Calculated properties

the gas-phase reaction SiH2(NHtBu)2 → SiH(NHtBu)2 + H was studied in r²SCAN-D4//PBE0-D3(BJ), where its bond dissociation enthalpy at 298 K equals 370.8 kJ/mol.

Within DD-PBE0, one added water molecule (whole or as two hydroxyls) in amorphous In-Ga-Zn oxide (In:Ga:Zn = 5:1:6) (remark: a learned potential made the glass; not checked against measurements, and a related check on crystals missed) is found to have a standard deviation over sites beside voids of the energy as two hydroxyls less that as the whole molecule of 0.38 eV.